DFT results

Pd4AuCu (space group P4/mmm) by PET-OMat-S (machine-learned potential) => bulk modulus 155 GPa
Cu2 Pd4 Ti1 Y1 (space group Pmm2, no. 25) by SevenNet-l3i5 (machine-learned potential) (remark: doubtful: it relaxed to a cell whose proportions differ from the given one's by over 8%) => bulk modulus 124 GPa